Calculated properties

GGA-PBEsol run on NbAl2KO6 (C2/c) (remark: without LO-TO splitting) finished: maximum zone-center phonon frequency (no LO-TO splitting) = 921 cm-1
GGA-PBEsol run on Ni2Fe3Mn (C2/m) (remark: doubtful; without LO-TO splitting) finished: maximum zone-center phonon frequency (no LO-TO splitting) = 310 cm-1
MACE-MPA-0 (machine-learned potential) run on Zn4Cu2La (I4/mmm) (remark: without LO-TO splitting) finished: maximum zone-center phonon frequency (no LO-TO splitting) = 196 cm-1
GGA-PBEsol run on Y6AsSe5 (C2/m) (remark: without LO-TO splitting) finished: maximum zone-center phonon frequency (no LO-TO splitting) = 227 cm-1
PET-MAD-S 1.6 (machine-learned potential) run on La3Zn2 (I4/mmm) (remark: without LO-TO splitting) finished: maximum zone-center phonon frequency (no LO-TO splitting) = 112 cm-1
GGA-PBEsol run on La2ZnSi (P21/m) (remark: without LO-TO splitting) finished: maximum zone-center phonon frequency (no LO-TO splitting) = 283 cm-1
GGA-PBEsol run on In4PAs3 (Pmn2_1) (remark: without LO-TO splitting) finished: maximum zone-center phonon frequency (no LO-TO splitting) = 315 cm-1
PET-OMat-S (machine-learned potential) run on VNa3Br6 (C2) (remark: without LO-TO splitting) finished: maximum zone-center phonon frequency (no LO-TO splitting) = 241 cm-1
MACE-MPA-0 (machine-learned potential) run on Cu5Pd7 (C2/m) (remark: without LO-TO splitting) finished: maximum zone-center phonon frequency (no LO-TO splitting) = 211 cm-1
SevenNet-l3i5 (machine-learned potential) run on BiLa3Se2 (P-3m1) (remark: without LO-TO splitting) finished: maximum zone-center phonon frequency (no LO-TO splitting) = 164 cm-1
MACE-MPA-0 (machine-learned potential) run on CoMoTa2 (P4/mmm) (remark: without LO-TO splitting) finished: maximum zone-center phonon frequency (no LO-TO splitting) = 191 cm-1
GGA-PBEsol run on AlPd7Ge2 (I4/mmm) (remark: without LO-TO splitting) finished: maximum zone-center phonon frequency (no LO-TO splitting) = 251 cm-1
GGA-PBEsol run on Zn3RhCa2 (P6_3/mmc) (remark: without LO-TO splitting) finished: maximum zone-center phonon frequency (no LO-TO splitting) = 218 cm-1
GGA-PBEsol run on YAlO3 (Pmc21) (remark: without LO-TO splitting) finished: maximum zone-center phonon frequency (no LO-TO splitting) = 803 cm-1
SevenNet-0 (machine-learned potential) run on RuTiZr2N4 (P2_1/m) (remark: without LO-TO splitting) finished: maximum zone-center phonon frequency (no LO-TO splitting) = 545 cm-1
MACE-MPA-0 (machine-learned potential) run on CuAuNi2 (P4mm) (remark: without LO-TO splitting) finished: maximum zone-center phonon frequency (no LO-TO splitting) = 234 cm-1
MACE-MPA-0 (machine-learned potential) run on KAs2 (C2/m) (remark: without LO-TO splitting) finished: maximum zone-center phonon frequency (no LO-TO splitting) = 233 cm-1
GGA-PBEsol run on Rb3O4F (I4/mmm) (remark: without LO-TO splitting) finished: maximum zone-center phonon frequency (no LO-TO splitting) = 1202 cm-1
GGA-PBEsol run on Cu2Au7 (P-62m) (remark: without LO-TO splitting) finished: maximum zone-center phonon frequency (no LO-TO splitting) = 176 cm-1
GGA-PBEsol run on CsAgBiCl6 (C2) (remark: without LO-TO splitting) finished: maximum zone-center phonon frequency (no LO-TO splitting) = 254 cm-1
rVV10 run on disodium hexachloropalladate (R-3) (remark: without LO-TO splitting) finished: maximum zone-center phonon frequency (no LO-TO splitting) = 314 cm-1
GGA-PBEsol run on TiVInC (P63mc) (remark: without LO-TO splitting) finished: maximum zone-center phonon frequency (no LO-TO splitting) = 678 cm-1
MACE-MPA-0 (machine-learned potential) run on Ni2CoV2Si4 (I4mm) (remark: without LO-TO splitting) finished: maximum zone-center phonon frequency (no LO-TO splitting) = 326 cm-1
PET-OMAD-S (machine-learned potential) run on Cu2Ag3Au2 (Cmmm) (remark: without LO-TO splitting) finished: maximum zone-center phonon frequency (no LO-TO splitting) = 239 cm-1